DFT results

formula & symmetry & case & theory & remark & surface energy [J/m2] \\
\hline
CoLiAs & P4/nmm & (0 0 1) face, d$_{slab}$ = 6.1 Å & GGA-PBE & doubtful: it includes the strain energy of another functional's geometry & 0.4 \\